- amorphous InGaO_x (In/Ga = 2/1), In atom (bonded to 6 O; 3.82 Å from the defect) at an O vacancy holding two H (charge 0; as two H on metals; the missing O was bonded to 1 In and 2 Ga; nearest metals Ga at 1.9 Å, Ga at 2.0 Å, In at 2.5 Å, In at 3.1 Å and In at 3.3 Å): HSE06 on r2SCAN geometries (remark: such values missed their lab check, which had only other elements; a learned potential made the glass) quadrupole coupling C_Q of ¹¹⁵In -191 MHz